barium indium selenide Ba<sub>2</sub>In<sub>2</sub>Se<sub>5</sub> (Pbca), r2SCAN+rVV10 optimized structure by r²SCANh -> calculated bandgap 2.48 eV
wurtzite InN (P6<sub>3</sub>mc) by BLYP -> bulk modulus 107 GPa [measured: bulk modulus 125 GPa (wurtzite, X-ray diffraction)]
hcp Zn (P6<sub>3</sub>/mmc) by r2SCAN -> atomization energy per atom 1.46 eV/atom [measured: cohesive energy 31.2 kcal/mol (298 K)]
iridium oxide IrO<sub>2</sub> (P4<sub>2</sub>/mnm) by PBE+D3 -> cell length a 4.503 Å, lattice parameter c 3.172 Å [measured: a = 4.49, c = 3.14 Å (rutile)]
Nb3Ir (Pm-3n) by HSE06+D3 -> formation energy per atom -0.55 eV/atom
monoclinic As<sub>2</sub>Zn, r2SCAN-optimized structure by r²SCANh -> calculated bandgap 0.95 eV [measured: band gap 0.9 eV (298 K)]
titanium silicide Ti<sub>5</sub>Si<sub>3</sub> (P6<sub>3</sub>/mcm) by BEEF-vdW -> magnetic moment per atom 0.00 μB per atom
magnesium gallium sulfide MgGa<sub>2</sub>S<sub>4</sub> (C2/c), r2SCAN-optimized structure by r²SCAN with independent particles and HSE06's gap, at long wavelengths -> real part of the refractive index 2.28, birefringence δ 0.0556